Simulation summary

| Crystal | System | Functional | Remark | Isotropic ¹⁷O hyperfine constant a$_{iso}$ [MHz] | Oxygen-17 principal hyperfine parameter A of smallest magnitude [MHz] | Intermediate-magnitude ¹⁷O A-tensor principal component [MHz] | Principal ¹⁷O hyperfine coupling constant of largest magnitude [MHz] |
|---|---|---|---|---|---|---|---|
| amorphous InGaZnO4 | O atom (neighbours Ga at 1.79 Å (which has 3 O), Zn at 1.94 Å (4 O), Zn at 1.95 Å (4 O); 3.01 Å from the defect) at an O vacancy (charge +1; the missing O was bonded to 2 Ga and 1 Zn; nearest metals Ga at 1.7 Å, Zn at 1.9 Å, In at 2.8 Å, Ga at 2.8 Å and In at 3.4 Å) | r2SCAN | not checked against measurements; a learned potential made the glass; this form is never the stable one in HSE06 | -39.4 | -25.9 | -26.3 | -65.9 |
| amorphous In-Ga-Zn oxide (In:Ga:Zn = 3:2:1) | O atom (neighbours Ga at 1.80 Å (which has 3 O), In at 2.13 Å (6 O), In at 2.61 Å (6 O); 3.09 Å from the defect) at an O vacancy (charge +1; the missing O was bonded to 2 In and 2 Ga; nearest metals Ga at 1.8 Å, Ga at 1.9 Å, In at 2.2 Å, In at 2.4 Å and Ga at 3.5 Å) | HSE06 on r²SCAN geometries | not checked against measurements; a learned potential made the glass; this form is never the stable one in HSE06 | -46.8 | -32.9 | -33.5 | -74.0 |
| amorphous-phase Ga$_2$O$_3$ | O atom (neighbours Ga at 1.83 Å (which has 4 O), Ga at 2.05 Å (6 O), Ga at 2.08 Å (4 O), Ga at 2.14 Å (5 O); 2.99 Å from the defect) at an O vacancy (charge +1; the missing O was bonded to 3 Ga; nearest metals Ga at 1.9 Å, Ga at 2.3 Å, Ga at 2.9 Å, Ga at 3.2 Å and Ga at 3.5 Å) | HSE06 on r²SCAN geometries | not checked against measurements; a learned potential made the glass; this form is never the stable one in HSE06 | -58.5 | -50.1 | -50.1 | -75.4 |
| indium zinc oxide (amorphous, 1 In per 5 Zn) | O atom (neighbours Zn at 1.88 Å (which has 4 O), Zn at 1.91 Å (4 O), Zn at 1.91 Å (3 O); 3.13 Å from the defect) at an O vacancy (charge +1; the missing O was bonded to 4 Zn; nearest metals Zn at 1.8 Å, Zn at 2.1 Å, Zn at 2.3 Å, Zn at 2.6 Å and Zn at 3.6 Å) | r2SCAN | not checked against measurements; a learned potential made the glass; it may ionize in a larger cell; this form is never the stable one in HSE06 | -60.4 | -50.5 | -50.8 | -79.9 |
| amorphous In-Ga-Zn oxide (In:Ga:Zn = 5:1:6) | O atom (neighbours Zn at 2.03 Å (which has 4 O), In at 2.14 Å (3 O), In at 2.17 Å (5 O), In at 2.21 Å (6 O); 3.26 Å from the defect) at an O vacancy holding one H (charge 0; as H on metal; the missing O was bonded to 2 In and 2 Zn; nearest metals In at 2.0 Å, Zn at 2.0 Å, In at 2.2 Å, Zn at 2.7 Å and Ga at 3.6 Å) | HSE06 on r²SCAN geometries | not checked against measurements; a learned potential made the glass; this form is never the stable one in HSE06 | -45.5 | -36.5 | -36.7 | -63.1 |
| gallium zinc oxide (amorphous, 5 Ga per 1 Zn) | O atom (neighbours Ga at 1.79 Å (which has 3 O), Ga at 1.92 Å (5 O), Ga at 2.02 Å (5 O); 3.16 Å from the defect) at an O vacancy holding one H (charge 0; as H on metal; the missing O was bonded to 2 Ga and 1 Zn; nearest metals Ga at 1.8 Å, Ga at 2.0 Å, Zn at 2.4 Å, Ga at 3.1 Å and Ga at 3.1 Å) | HSE06 on r²SCAN geometries | not checked against measurements; a learned potential made the glass; this form is never the stable one in HSE06 | -32.3 | -15.4 | -16.3 | -65.3 |
| indium zinc oxide (amorphous, 5 In per 1 Zn) | O atom (neighbours In at 2.15 Å (which has 6 O), In at 2.18 Å (5 O), In at 2.20 Å (4 O), In at 2.56 Å (6 O); 3.33 Å from the defect) at an O vacancy (charge +1; the missing O was bonded to 3 In; nearest metals In at 2.1 Å, In at 2.5 Å, In at 2.6 Å, In at 3.1 Å and In at 3.3 Å) | HSE06 on r²SCAN geometries | not checked against measurements; a learned potential made the glass; it may ionize in a larger cell; this form is never the stable one in HSE06 | -82.0 | -71.0 | -72.0 | -102 |
| amorphous indium gallium zinc oxide with an atomic ratio of In:Ga:Zn = 2:1:2 | O atom (neighbours Ga at 1.87 Å (which has 5 O), Zn at 1.92 Å (4 O), Zn at 1.98 Å (5 O); 3.32 Å from the defect) at an O vacancy (charge +1; the missing O was bonded to 1 In and 3 Zn; nearest metals In at 2.2 Å, Zn at 2.2 Å, Zn at 2.3 Å, Zn at 2.5 Å and Zn at 3.7 Å) | r2SCAN | not checked against measurements; a learned potential made the glass; it may ionize in a larger cell; this form is never the stable one in HSE06 | -44.9 | -39.4 | -39.5 | -55.8 |
| amorphous indium gallium zinc oxide with an atomic ratio of In:Ga:Zn = 4:2:3 | O atom (neighbours Ga at 1.87 Å (which has 3 O), Zn at 2.07 Å (5 O), In at 2.12 Å (6 O), In at 2.31 Å (6 O); 3.12 Å from the defect) at an O vacancy (charge +1; the missing O was bonded to 1 In, 1 Ga and 1 Zn; nearest metals Ga at 1.9 Å, Zn at 2.3 Å, In at 2.6 Å, Zn at 3.0 Å and In at 3.5 Å) | LAK on r²SCAN geometries | not checked against measurements; a learned potential made the glass; it may ionize in a larger cell; this form is never the stable one in HSE06 | -46.2 | -36.5 | -36.7 | -65.4 |
| amorphous indium gallium zinc oxide with an atomic ratio of In:Ga:Zn = 3:1:2 | O atom (neighbours Ga at 1.80 Å (which has 3 O), Zn at 1.98 Å (4 O), In at 2.12 Å (5 O); 2.98 Å from the defect) at an O vacancy (charge +1; the missing O was bonded to 1 In, 1 Ga and 2 Zn; nearest metals Ga at 2.0 Å, Zn at 2.1 Å, Zn at 2.3 Å, In at 2.6 Å and Ga at 3.3 Å) | LAK on r²SCAN geometries | not checked against measurements; a learned potential made the glass; this form is never the stable one in HSE06 | -55.0 | -38.6 | -39.2 | -87.3 |
| amorphous indium gallium zinc oxide with an atomic ratio of In:Ga:Zn = 1:4:1 | O atom (neighbours Ga at 1.90 Å (which has 4 O), Ga at 1.91 Å (3 O), Zn at 2.07 Å (3 O), Zn at 2.20 Å (4 O); 2.7 Å from the defect) at an O vacancy holding one H (charge 0; as H on metal; the missing O was bonded to 1 In, 1 Ga and 2 Zn; nearest metals Zn at 1.7 Å, Zn at 1.9 Å, Ga at 2.2 Å, In at 2.4 Å and Ga at 3.5 Å) | HSE06 on r²SCAN geometries | not checked against measurements; a learned potential made the glass; this form is never the stable one in HSE06 | -82.0 | -71.0 | -71.0 | -104 |
| gallium zinc oxide (amorphous, 1 Ga per 1 Zn) | O atom (neighbours Ga at 1.86 Å (which has 4 O), Ga at 1.91 Å (3 O), Ga at 1.92 Å (4 O); 3.04 Å from the defect) at an O vacancy (charge +1; the missing O was bonded to 1 Ga and 3 Zn; nearest metals Ga at 1.8 Å, Zn at 2.1 Å, Zn at 2.7 Å, Ga at 2.8 Å and Zn at 3.1 Å) | HSE06 on r²SCAN geometries | not checked against measurements; a learned potential made the glass; this form is never the stable one in HSE06 | -70.9 | -62.7 | -63.1 | -86.9 |
| amorphous indium gallium zinc oxide with an atomic ratio of In:Ga:Zn = 1:3:2 | O atom (neighbours Ga at 1.89 Å (which has 4 O), Ga at 1.90 Å (4 O), Zn at 2.26 Å (5 O), In at 2.37 Å (4 O); 2.73 Å from the defect) at an O vacancy (charge +1; the missing O was bonded to 1 In and 2 Ga; nearest metals In at 2.1 Å, Ga at 2.1 Å, Ga at 2.8 Å, Ga at 3.2 Å and Ga at 3.3 Å) | r2SCAN | not checked against measurements; a learned potential made the glass; it may ionize in a larger cell; this form is never the stable one in HSE06 | -147 | -136 | -136 | -169 |
| indium zinc oxide (amorphous, 1 In per 2 Zn) | O atom (neighbours Zn at 1.98 Å (which has 4 O), In at 2.11 Å (6 O), In at 2.13 Å (4 O), Zn at 2.26 Å (5 O); 2.56 Å from the defect) at an O vacancy (charge +1; the missing O was bonded to 4 In; nearest metals In at 1.9 Å, In at 2.0 Å, In at 2.5 Å, Zn at 2.9 Å and In at 3.0 Å) | r2SCAN | not checked against measurements; a learned potential made the glass; it may ionize in a larger cell; this form is never the stable one in HSE06 | -66.7 | -55.8 | -56.0 | -88.3 |
| amorphous indium gallium zinc oxide with an atomic ratio of In:Ga:Zn = 2:1:1 | O atom (neighbours Ga at 1.84 Å (which has 3 O), In at 2.21 Å (6 O), In at 2.23 Å (5 O); 2.9 Å from the defect) at an O vacancy (charge +1; the missing O was bonded to 1 In, 1 Ga and 1 Zn; nearest metals Ga at 1.6 Å, In at 2.3 Å, Zn at 2.6 Å, Ga at 3.4 Å and Zn at 3.5 Å) | HSE06 on r²SCAN geometries | not checked against measurements; a learned potential made the glass; this form is never the stable one in HSE06 | -34.8 | -23.5 | -23.9 | -56.9 |
| amorphous indium gallium zinc oxide with an atomic ratio of In:Ga:Zn = 1:1:2 | O atom (neighbours Zn at 1.98 Å (which has 5 O), Zn at 2.03 Å (3 O), Ga at 2.05 Å (5 O), In at 2.09 Å (4 O); 2.38 Å from the defect) at an O vacancy holding one H (charge 0; as H on metal; the missing O was bonded to 1 In and 2 Zn; nearest metals In at 1.6 Å, Zn at 2.2 Å, Zn at 2.4 Å, Zn at 3.1 Å and Ga at 3.4 Å) | HSE06 on r²SCAN geometries | not checked against measurements; a learned potential made the glass; it may ionize in a larger cell; this form is never the stable one in HSE06 | -48.6 | -32.5 | -32.7 | -80.4 |